First-principles data

compound	symmetry	case	method	remark	result
BaMg(CO3)2	R-3	Ba vacancy, in the growth that favours it most	r²SCAN with HSE06 band edges	further charges may be stable	E_form at the VBM (q = -1) 3.78 eV; E_form at the VBM (q = -2) 5.74 eV
Cu2SiTe3	Imm2	-	r²SCAN+rVV10	-	formation enthalpy -0.09 eV atom⁻¹
gallium(III) nitride	-	C–In complex (C_N–In_Ga)	hybrid DFT (HSE06)	-	E_bind for (C_N-In_Ga)^0 from C_N^0 + In_Ga^0 (energy cost of separating the pair) 0.18 eV; E_bind for (C_N-In_Ga)^-1 from C_N^-1 + In_Ga^0 (energy cost of separating the pair) -0.05 eV
Rh3PdIn4(10-11) slab	R-3m	half a layer of Pd termination above In	DFT (r2SCAN)	-	work function Φ 4.23 eV